Simulation summary

Cd₂Sn₂PAs₃ [C2] by r2SCAN → formation energy -0.19 eV per atom
Nb₈Mn [I4/mmm], (100) surface plane, 19.3 Å film by optB88-vdW (remark: doubtful: it includes the strain energy of another functional's geometry) → surface energy 2.57 J/m²
Ba3IrO7 [P4/mbm] by PBEsol → net magnetic moment 0.09 μB per atom
ZrTeSe4 [C2/m], sheet, 2 layers by rev-vdW-DF2 → electron affinity 4.81 eV
ordered CdS₀.₅Te₀.₅ [Pmn2₁] by HSEsol → calculated smallest direct gap 1.093 eV
HgZn₅Te₆ [R3] by HSE06 → calculated widest gap near the Fermi level 1.756 eV, calculated gap between filled and empty levels 1.756 eV
Pd₇CuAs₂ [I4/mmm], lead dopant on an arsenic site (PbAs), 1 in 6 by r2SCAN → density of states within about 0.4 eV of the Fermi level 0.452 states/eV per atom
Ba₅Sr₄Ca₄ [P1̄], lanthanum dopant on a strontium site (LaSr), 1 in 8 by r2SCAN+SOC (remark: doubtful: it includes the strain energy of another functional's geometry) → substitution energy 0.51 eV
fergusonite yttrium niobate, indium dopant on a niobium site (InNb), 1 in 4 by DSH → calculated gap between filled and empty levels 3.739 eV, net spin moment of the cell 2 μB, largest spin moment on one atom 0.752 μB
NpSb [Fm-3m], (001) surface, 18.4 Å film by r2SCAN → net magnetic moment 2.00 μB per atom
CaYS₂ [P6₃/mmc], zirconium dopant on a calcium site (ZrCa), 1 in 8 by PBEsol → substitution energy 1.53 eV
TiMo₃ [Fm3̄m] by r2SCAN+SOC → formation energy -0.11 eV per atom